the aqueous reaction HF + Si(OH)(GeH3)3 → SiF(GeH3)3 + H2O, undissociated molecules at 1 mol/L in pure water, no explicit solvent by r²SCAN-D4/SMD//B3LYP-D4 (remark: checked against only a few measurements; the continuum hydrates HF too weakly) -> Gibbs energy of reaction at 25 °C -32.4 kJ/mol
borosilicate glass with an atomic ratio B:Si = 4:15 (modeled as Si30B8O72), one CO2 molecule, at one cell's bottleneck, in a ring of 6 Si, 2 B and 8 O atoms, centred 1.98 Å from the nearest atom of the undisturbed glass, closest contact C to O 2.32 Å by r²SCAN+rVV10 (remark: not checked against measurements; the glass is a bond-switching model) -> barrier to permeation (highest point of the easiest path through the glass, relative to the free gas) 0.71 eV, barrier to diffusion (highest point of the easiest path through the glass, relative to the lowest site) 1.27 eV, zero-point correction to the barrier to permeation 0.04 eV
clean anatase TiO2(101) surface, ordered monolayer of the phosphonic acid C12H24F3O3P (R-PO(OH)2 → RPO3H* + H*, R = 12,12,12-trifluorododecyl, H* on a surface anion), molecular coverage 3.45 nm⁻², 2 per periodic cell by BEEF-vdW on rev-vdW-DF2 geometries (remark: this kind of calculation missed its lab check; such changes were mostly too negative) -> change in work function on coating (the step in the vacuum level, with no band bending) 0.06 eV
MgO (Fm-3m), Na on Mg's site next to a vacancy of Mg, charge -1, spin 1, about C2v symmetry, nucleus: Mg with 6 O at 2.04 to 2.15 Å, 2.15 Å from the atom with the most spin, mean of 4 alike by PBEsol on HSE06 geometries (remark: the isotropic part lacks core polarization) -> isotropic ²⁵Mg hyperfine coupling a 1.15 MHz, axial ²⁵Mg hyperfine coupling b (A∥ = a + 2b) -0.06 MHz
aqueous-phase oxidation of Si(SiH3)2F-SiH3 (a model cluster for silicon) by ClO⁻ at the Si-Si bond, 3 additional explicit water molecules, 1 M etchant, stepwise oxidation by ωB97M-V/SMD//B3LYP-D4 (remark: this method missed its lab check; the change with temperature is unreliable; rough, as its top isn't a saddle; only the oxidant's O transfer was searched, and its Cl transfer may be much faster) -> Gibbs energy barrier at 80 °C (largest rise from the reactants or any minimum reached first) 44.5 kJ/mol, log10 of the Eyring rate per bond in s⁻¹ (80 °C, 1 mol/L of etchant) 6.3
hydroxylated (0001) surface of α-Al2O3 at a bridging OH coverage of 15.3 nm⁻², band of the Al-O stretch of OH bonded to two Al and Hf (mixed with the motion of the slab's own bonds; antisymmetric Al-O stretch of OH bonded to two Al; the lower in wavenumber of 2 such; one mode per cell) at the reacting site before the step O-H* + (O)2HfCl2* → (O)3HfCl* + HCl (earlier: HfCl4 binds at O-H and loses Cl as HCl, then the grafted group loses Cl as HCl to another O-H), computational cell 1.4 nm² in area by r²SCAN+rVV10 -> mean length of the stretching bonds 1.883 Å, Cartesian force constant between the bond's two atoms (along the bond) 6.2 eV/Å²
O-terminated TiN(111) (1 ML of O on the sites of the next N layer, with H on one third of the O atoms), N atom (in C12H35HfN4; bonded to 2 C and Hf) of reacted Hf(NEtMe)4 (turned into C12H35HfN4 (with H3 from the slab, on O)), adsorbed at an areal density of 0.62/nm² by RPBE ΔSCF on r²SCAN+rVV10 geometries (remark: not checked against measurements; an idealized termination; other products may be lower; the hole is probably overscreened in this small cell; a charge-transfer final state, so the main line may lie higher) -> core-level N 1s binding-energy shift (relative to N bonded to 2 C and Hf in gaseous Hf(NEtMe)4, after adding the adsorbate-free surface's work function) 0.12 eV
HfZrO4 (Pc), vacancy of O next to interstitial H, on the O site with 1 Hf + 2 Zr neighbours at a mean 2.11 Å, net spin 1 μB at charge -2 and 0 μB at charge -3 by HISS (remark: the host itself traps this carrier about as well; this method missed its lab check) -> transition level above valence band (-2/-3) 6.16 eV, transition level below conduction band (-2/-3) 0.33 eV
lone Co adatom on the Cr-alloyed Cu(100) surface, with Cr in 25% of top-layer sites by GGA-PBEsol (remark: the added element's arrangement is assumed) -> energy change on exchange with a surface atom -0.244 eV
α-quartz SiO2(0001) with 9.7 geminal silanols per nm², after adding 5.6 HF per nm², one impact of a neutral 50 eV Ar atom, along the normal, aimed 0.1 Å from the highest Si atom, closest distance of the line 0.63 Å to O 3.1 Å above the top and 0.63 Å to H 2.6 Å above the top, with the slab at 0 K, depths taken from the host's highest atom, positive beneath, negative above by r²SCAN molecular dynamics (remark: the total energy wasn't well conserved; one trajectory, not a mean) -> kinetic energy of the slab (at 0.8 fs) 0.00 eV, kinetic energy of the slab (at 5 fs) 0.00 eV, kinetic energy of the slab (at 9.2 fs) 0.04 eV, kinetic energy of the slab (at 13.5 fs) 1.69 eV, kinetic energy of the slab (at 16.1 fs) 7.36 eV, kinetic energy of the slab (at 19.1 fs) 16.93 eV
Pd2Si (No. 189), Si-site Au (Au(Si)), lowest-energy inequivalent site, rich limits bounded by the elemental phases or spontaneous vacancy formation, competing compounds not considered by r²SCAN (remark: not checked against measurements) -> solution energy (Pd-rich, Au from bulk Au) -0.28 eV, solution energy (Si-rich, Au from bulk Au) 1.80 eV
a free-standing (101) film of 5 cation layers cut from tetragonal (P42/nmc) HfO2, indexed on a 3.6 × 3.6 × 5.2 Å cell, with 3 NH3 taken up on each face per 45 Å² cell by LDA on r²SCAN+rVV10 geometries (remark: not checked against measurements; the bare film is only metastable; it may have no barrier to the lower form; only metastable) -> energy change from the bare film (per NH3 taken up, negative if favorable) -1.357 eV
gaseous SiPhCl2, name: dichloro(phenyl)silicon by binary-encounter-Bethe (BEB) theory on G0W0 levels//ωB97X-D3(BJ) (remark: not checked against measurements) -> electron energy at the peak of the ionization cross section 69 eV
non-crystalline Ga-Zn oxide of metal composition Ga:Zn = 5:1, Ga atom (bonded to 4 O; 3.51 Å from the defect) at an O vacancy holding one H (charge -1; as H on metal; the missing O was bonded to 2 Ga and 2 Zn; nearest metals Zn at 1.6 Å, Ga at 1.8 Å, Ga at 2.1 Å, Zn at 2.2 Å and Ga at 3.2 Å) by r²SCAN (remark: such values missed their lab check; a learned potential made the glass; metals trap two of the electrons) -> quadrupole coupling C_Q of ⁷¹Ga 15.5 MHz, field-gradient asymmetry η 0.11
(100)-oriented germanium (2×1 surface, 1 OH + 1 H on each dimer, all OH on one side of the dimer row), etch step (*Ge)2(*GeH)Ge(OH) + HF(g) + HF(g) → (*Ge)(*GeH)GeF(OH) + *GeH + HF(g) (HF breaking the Ge-Ge back bond, with a second HF as the proton's relay), reacting Ge with initial Ge–O 1.80 Å and Ge–Ge 2.44, 2.45, 2.52 Å, 2.44 Å bond cleaved, 1.28 nm² supercell by r²SCAN+rVV10 (remark: its k-points omit Γ, so the gap may be too wide) -> highest occupied level of the slab (before the step, relative to vacuum) -5.08 eV, lowest unoccupied level of the slab (before the step, relative to vacuum) -3.68 eV, highest occupied level of the slab (after the step, with any gaseous product gone, relative to vacuum) -5.43 eV, lowest unoccupied level of the slab (after the step, with any gaseous product gone, relative to vacuum) -4.01 eV
baddeleyite (ZrO2), Ta–Hf defect pair (Ta(Zr)–Hf(Zr)), charge 0, spin 1/2, about C1 symmetry, nucleus: O with 1 Ta at 2.12 Å, 1 Hf at 2.16 Å and 2 Zr at 2.26 to 2.28 Å, 2.12 Å from the atom with the most spin by HSE -> isotropic ¹⁷O hyperfine coupling a 1.53 MHz, axial ¹⁷O hyperfine coupling b (A∥ = a + 2b) -2.85 MHz, quadrupole coupling eQVzz/h of ¹⁷O 1.15 MHz, field-gradient asymmetry η 0.81, net spin on the atom (in its Voronoi cell) 0.030 electrons, net p spin on the atom (in its PAW sphere) 0.003 electrons
Cu substituting for W at the coincidence interface of tetragonal WSi2(110) with N-terminated TiN(111), substituting for W 2.3 Å from the interface plane, one solute atom per 0.71 nm², matched at 4:9 surface cells, rotated by 0.2°, TiN strained by 1.2% and 0.4% by r²SCAN (remark: not checked against measurements; an idealized interface, with no sites tried inside the TiN) -> segregation energy from a substitutional site in bulk WSi2 (negative if bound) -1.42 eV
a-In–Ga–Zn–O with cation ratio In:Ga:Zn = 1:4:1, O atom (bonded to 3 Ga at 1.83 to 1.96 Å), melt-quench model no. 4, without defects by r²SCAN with semicore states (remark: such values missed their lab check; a learned potential made the glass) -> quadrupole coupling C_Q of ¹⁷O 6.48 MHz
GaN, vacancy–Ge defect pair (V(Ga)–Ge(Ga)), M_tot = 1 μ_B at q = -1, M_tot = 0 μ_B at q = -2 by r²SCAN -> mass-weighted displacement ΔQ between the charge states (-1/-2) 1.41 amu^½ Å, largest displacement of an atom between the charge states (-1/-2) 0.08 Å
a Ga vacancy with added 2 H near the interface of pseudomorphic Al0.25Ga0.75N on GaN(0001), 4.2 Å into the Al0.25Ga0.75N from interface 1, the Ga face, (0001), of GaN against Al0.25Ga0.75N by HISS (remark: one site in one model; not checked against measurements) -> passivation reaction energy (negative if exothermic) exchanging atoms with H2 molecules (Fermi level at mid-gap of GaN) -5.35 eV
step CH3CH2OH* → CH3CHOH* + H* on hfac-precovered Rh(111) (1.3 hfac/nm²), 1.57 nm² cell, hfac: hexafluoroacetylacetonate by RPBE//rev-vdW-DF2 (remark: not checked against measurements) -> reaction energy (each species adsorbed separately) 0.20 eV
Mn substituting for Sc at the Al3Sc(111)/Ta-terminated WC-type TaN(0001) coincidence interface, 0.87 nm² of interface per solute atom, surface cell ratio 1:4, relative rotation 0°, residual TaN strain -1.6% / -1.6% by r²SCAN (remark: not checked against measurements; an idealized interface, with no sites tried inside the TaN) -> segregation energy from a substitutional site in bulk Al3Sc (negative if bound) (most stable site) -0.62 eV
atomic O adsorbed on Ru(10-15) precovered with 1.2 chd per nm², 1.69 nm² cell, chd: 1,3-cyclohexadiene by optB88-vdW//rev-vdW-DF2 (remark: the same calculation in rev-vdW-DF2 missed its lab check on clean surfaces) -> formation energy (against H2O(g) and H2(g)) -0.90 eV
substrate-free HfO2 film with a thickness of 6 cation layers, cut parallel to the (100) plane of the polar Pca21 crystal, P along c, 1×2 supercell, clean faces, 1 Ce_Hf per 51 Å² cell, dopants in the subsurface cation layer by one-shot HSE06 on r²SCAN+rVV10 orbitals and geometries (remark: the same calculation in r2SCAN+rVV10 missed its lab check) -> segregation energy from the film's middle (negative if favorable) -0.079 eV per Ce
a-In–Ga–Zn–O with cation ratio In:Ga:Zn = 10:1:1, O atom (bonded to 3 In; 2.71 Å from the defect) at an O vacancy holding one H (charge -1; as H on metal; the missing O was bonded to 3 In; nearest metals In at 1.8 Å, In at 2.2 Å, In at 2.2 Å, In at 2.9 Å and In at 3.6 Å) by r²SCAN (remark: not checked against measurements; a learned potential made the glass; it may ionize in a larger cell; metals trap two of the electrons, and in HSE06 such forms are almost never as stable as charge +1; without the cell's charged background, about 0.2 eV higher per unit of positive charge; with the core hole its sign may differ) -> initial-state O 1s binding-energy shift (relative to its element's mean in the defect-free film) 0.28 eV, initial-state O 1s binding-energy shift (relative to the same atom without the defect) -0.24 eV
HfSiO4 (No. 141), vacancy–B defect pair (V(O)–B(Si)), charge +1, Cs symmetry, local vibrational mode: the highest of 3 by r²SCAN (remark: its lab check passed, but had no case like this) -> harmonic wavenumber 1240 cm-1, harmonic wavenumber (¹⁰B in place of ¹¹B at the defect's B) 1283 cm-1, harmonic wavenumber (¹⁸O in place of ¹⁶O at an O 1.39 Å from the defect's B) 1232 cm-1
AlN(0001) with 3/4 ML of F (1 ML = one per top-layer Al atom), surface Al atom (bonded to 3 N; 2.1 Å below the adsorbate-free surface's top heavy atom) beside intact adsorbed GaMe3, adsorbed at an areal density of 1.00/nm² by r²SCAN ΔSCF on r²SCAN+rVV10 geometries (remark: its lab check passed, but had no case like this; the slab has an unscreened polarization field; the slab's own field lowers the top's lines by roughly 0.55 eV against the substrate's; at best metastable, as a reacted form is lower; a bond of the surface opens) -> core-level Al 2p3/2 binding-energy shift (relative to the substrate's own line) 0.73 eV, initial-state part of the Al 2p3/2 shift (relative to the substrate's own line) 0.53 eV
a-In–Ga–Zn–O with cation ratio In:Ga:Zn = 1:3:6, O atom (neighbours Ga at 1.77 Å (which has 4 O), Zn at 1.92 Å (4 O), Zn at 2.11 Å (4 O); 2.22 Å from the defect) at an O vacancy holding one H (charge +1; as H on metal; the missing O was bonded to 2 Ga and 2 Zn; nearest metals Zn at 1.8 Å, Ga at 1.9 Å, Ga at 2.4 Å, Zn at 2.4 Å and Ga at 3.5 Å) by LAK ΔSCF on r²SCAN geometries (remark: not checked against measurements; a learned potential made the glass; without the cell's charged background, about 0.2 eV higher per unit of positive charge) -> core-level O 1s binding-energy shift (relative to its element's mean in the defect-free film) 0.13 eV
stibnite Sb2S3 (No. 62), Cu interstitial (Cu(i)), using elemental reference phases for the atomic chemical potentials by HSE (remark: a lower state may be missing; not checked against measurements) -> formation energy with Fermi level in mid gap 0.00 eV, most stable charge with Fermi level in mid gap 1 e, formation energy with Fermi level at valence band top (charge +3) -1.00 eV, formation energy with Fermi level at valence band top (charge +1) -0.92 eV, formation energy with Fermi level at valence band top (charge -1) 1.92 eV, formation energy with Fermi level at valence band top (charge -3) 5.14 eV
the reaction SiHI2* → SiI2* + H* on Si/Ti-terminated Ti5Si3(0001) by rev-vdW-DF2 (remark: this method missed its lab check; the program warned about an electronic state) -> activation barrier from the adsorbed reactant 0.34 eV
Si0.5Ge0.5(100)-(2×1), each dimer atom carrying one H, after 2.4 HCl per nm² have adsorbed, periodic surface cell, 1.23 nm² in area by r²SCAN+rVV10 (remark: a rebuilt layer, which a real surface needn't reach; from a provisional projection; one random arrangement of the alloy) -> mean ICOHP of the intact back bonds to Ge, Si before the modification (surface Si bonded to 1 H of the added atoms) -5.34 eV, mean ICOHP of the intact back bonds to Ge, Si after the modification (surface Si bonded to 1 H of the added atoms) -5.44 eV
amorphous In-Ga oxide (In:Ga = 1:1), In atom (bonded to 6 O; 3.64 Å from the defect) at an O vacancy with one H 3.2 Å away (charge -1; as H on metal; the missing O was bonded to 1 In and 2 Ga; the metals nearest to the vacant site are In at 1.7 Å, Ga at 1.7 Å, Ga at 2.2 Å, Ga at 2.6 Å and Ga at 3.5 Å) by HSE06 on r²SCAN geometries (remark: such values missed their lab check, which had only other elements; a learned potential made the glass; metals trap two of the electrons, and in HSE06 such forms are almost never as stable as charge +1; includes a lasting rearrangement of the glass) -> quadrupole coupling C_Q of ¹¹⁵In 321 MHz